Computed values

According to DFT-r2SCAN, a (230) slab of orthorhombic MgGa$_{2}$SiN$_{4}$ [#31] has an E$_{surf}$ of 1.91 J/m2.